First-principles data

Within DFT-LDA, VNbO4 (vanadium niobium oxide) (P21) is found to have a magnetization M of 0.3 μ_B/atom. Within WC, MnFeNi6 intermetallic (P4/mmm) ((001)-plane biaxial strain: +0.8%) is found to have a magnetization M of 1.2 μ_B/atom.